Computed values

A Sr–H defect pair (Sr_Hf–H_i) in monoclinic HfO2 (P21/c) (charge 0, spin 1/2, about C1 symmetry, nucleus: Hf with 7 O at 2.03 to 2.28 Å, 3.91 Å from the atom with the most spin) was studied in DD-PBE0 on HSE06 geometries (remark: this charge is never the stable one; the isotropic part lacks core polarization), where its isotropic ¹⁷⁷Hf hyperfine coupling a equals 8.38 MHz and its axial ¹⁷⁷Hf hyperfine coupling b (A∥ = a + 2b) equals 3.45 MHz.

Within r2SCAN on HSE06 geometries, a Si–vacancy defect pair (Si_Hf–V_O) in ordered Hf0.5Zr0.5O2 (Pc) (polar orthorhombic phase, Hf and Zr in alternate (001) planes, charge +1, spin 1/2, on the O site with 2 Hf and 2 Zr at a mean 2.19 Å, about C1 symmetry, nucleus: Hf with 7 O at 2.07 to 2.26 Å, 3.77 Å from the atom with the most spin) (remark: hardly checked against measurements for such a metal; this charge is never the stable one; the isotropic part lacks core polarization) is found to have an isotropic ¹⁷⁷Hf hyperfine coupling a of 12.3 MHz and an axial ¹⁷⁷Hf hyperfine coupling b (A∥ = a + 2b) of 0.50 MHz.